DFT results

crystal  space group  case  theory  remark  result  lab value
tetragonal Co2HfSi2  I4/mmm  (100) plane strained biaxially by +3%, remaining dimensions unchanged  DFT-r2SCAN  -  mean NN distance 2.382 Å; shortest Si nearest-neighbour distance 2.248 Å; longest Si–neighbour distance in the first coordination sphere 2.407 Å  -
rhombohedral NaSc2BiO6  R3  -  DFT-PBEsol  doubtful  harmonic average of the effective mass of holes over crystal directions 4.609 m₀  -
tetragonal Zr2PN  P4/mmm  -  DFT-PBEsol  -  calculated band gap 0.00 eV  -
trigonal Y4Sb2S3  P-3m1  lattice parameters set to Bi4Sb2S3 values  TASK  -  calculated minimum direct band gap 1.658 eV  -
orthorhombic BaMo2O4  Cmcm  -  PET-OMat-S (machine-learned potential)  doubtful: it relaxed to a cell whose proportions differ from the given one's by over 8%  volume 14.4 Å^3/atom  -
Ga7As6Sb  I-4m2  -  PET-MAD-S 1.6+D3(BJ) (machine-learned potential)  -  elastic constant C44 51.34 GPa; Poisson's ratio (Voigt–Reuss–Hill average) 0.240; HV (empirical estimate) 5.978 GPa; polycrystalline longitudinal elastic wave velocity vl 4.631 km/s; transverse elastic wave velocity in the polycrystal 2.707 km/s; Debye temperature (elastic) 313.1 K  -
Cu  -  +2% strain along [110], no Poisson relaxation  DFT-PBEsol  -  electronic DOS in a window of about ±0.2 eV centered on the Fermi energy 0.303 states/eV per atom; avg. Fermi velocity vF 10.79 10⁵ m/s; intraband plasma frequency ωp (isotropic average) 8.970 eV; ρ0λ averaged over transport directions 6.632 10⁻¹⁶ Ω m²; energy difference ΔE with respect to the unstrained lattice 3.517 meV per atom; uniaxial tensile stress (negative in compression) 4.899 GPa  unstrained Cu (Fm-3m): plasma energy 9.3 eV (bulk, Drude parameter)
orthorhombic K2Pd3Se4  Fmmm  -  DFT-HSE06  -  ΔHf -0.89 eV per atom  -
orthorhombic RhPdAg4  Pmmm  -  DFT-HSE06  -  lowest zone-centre optic mode frequency (negative when imaginary) 51.31 1/cm  -
rhombohedral ordered AgSn0.5Ge0.5Br3  R3  -  PET-MAD-S 1.6+D3(BJ) (machine-learned potential)  -  ΔHf -0.73 eV per atom  -
stannite-type Cu2ZnSiTe4  -  -  PET-OMat-S (machine-learned potential)  without LO-TO splitting  maximum zone-center phonon frequency (no LO-TO splitting) 340 1/cm  -
K2NaLiSSe  Pmm2  +0.5% biaxial strain in the (100) plane  DFT-r2SCAN  -  lowest zone-centre optic mode frequency (negative when imaginary) 76.30 1/cm; mean clamped-ion dielectric constant 3.456; mean long-wavelength refractive index 1.859  -